First-principles data

crystal  space group  case  functional  V/N [A^3/atom]
Cr3Rh13  No. 38  -  SevenNet-l3i5 (machine-learned potential)  13.8
Ag2CoCu6Ni6  No. 42  at a pressure of 2 GPa  PBEsol  11.5
GeH3BCl5PSn  P21/m  at 1 GPa  r²SCAN+rVV10  23.2
CoPd5Pt  No. 160  -  EAM (force field)  14.3